Calculated properties

[DFT-LDA] orthorhombic GaNO2Zn2(100) slab (space group Cmc2_1), t_film = 9.6 Å (remark: doubtful: it includes the strain energy of another functional's geometry): surface energy γ = 0.99 J/m2
[r2SCAN meta-GGA] SrAl2Ge2O8 (space group P-3), (10-11) surface, 11.9 Å film: surface energy γ = 1.20 J/m2
[MACE-MPA-0 (machine-learned potential)] monoclinic Cs4O4Ru(010) slab (space group C2/m), t_film = 9.9 Å: surface energy γ = 0.38 J/m2
[TM] cubic CoFe(110) slab (space group Pm-3m), t_film = 9.9 Å (remark: doubtful: it includes the strain energy of another functional's geometry): surface energy γ = 2.96 J/m2
[r2SCAN meta-GGA] NbPtSi (space group Pnma), (001) surface, 11.0 Å film: surface energy γ = 2.31 J/m2
[DFT (PBEsol)] monoclinic O4Sc4Se4Ti(100) slab (space group C2/m), t_film = 19.7 Å: surface energy γ = 0.86 J/m2
[DFT (PBEsol)] tetragonal AuPdSn2Sr(100) slab (space group P4/nmm), t_film = 7.0 Å: surface energy γ = 0.85 J/m2
[mBEEF] tetragonal C2RhU2(001) slab (space group I4/mmm), t_film = 12.3 Å (remark: doubtful: it includes the strain energy of another functional's geometry): surface energy γ = 1.84 J/m2
[vdW-DF3-opt2] hexagonal Cu2Hf(11-20) slab (space group P6/mmm), t_film = 10.6 Å (remark: doubtful: it includes the strain energy of another functional's geometry): surface energy γ = 2.24 J/m2
[r2SCAN meta-GGA] tetragonal rubidium uranate(100) slab (space group I4/mmm), t_film = 6.5 Å: surface energy γ = 0.64 J/m2
[SevenNet-0 (machine-learned potential)] tetragonal Co8Si(110) slab (space group I4/mmm), t_film = 20.8 Å: surface energy γ = 2.21 J/m2
[r2SCAN meta-GGA] RhPt4Al5 (space group P4/m), (110) surface, 19.1 Å film: surface energy γ = 1.72 J/m2
[SevenNet-l3i5 (machine-learned potential)] orthorhombic ordered Si0.5Ge0.5O2(010) slab (space group Cmmm), t_film = 6.1 Å: surface energy γ = 0.81 J/m2
[PET-MAD-S 1.6 (machine-learned potential)] ScZr2Zn5 (space group I4/mmm), (100) surface, 4.4 Å film: surface energy γ = 1.56 J/m2
[SCAN+rVV10] tetragonal In2MgSc3(110) slab (space group P4/mmm), t_film = 7.5 Å (remark: doubtful: it includes the strain energy of another functional's geometry): surface energy γ = 1.29 J/m2
[vdW-DF-C09] BaCoO3 (space group Cmcm), (100) surface, 8.5 Å film (remark: doubtful: it includes the strain energy of another functional's geometry): surface energy γ = 0.86 J/m2